{"formula": "pristine TiN (100) facet", "case": "surface Ti atom (bonded to 5 N, and to F of the adsorbate; level with the adsorbate-free surface's top heavy atom; Ti-N 2.03 to 2.24 Å, Ti-adsorbate F 2.03 Å; one of 2 alike) beside intact adsorbed WF6, coverage 0.86 per nm²", "xc": "PBEsol ΔSCF on r²SCAN+rVV10 geometries", "remark": "its lab check passed, but had no case like this; its calibration, in a metal, may not carry over", "core-level Ti 2p3/2 binding energy (from the Fermi level, calibrated to one measured line) [eV]": 455.06}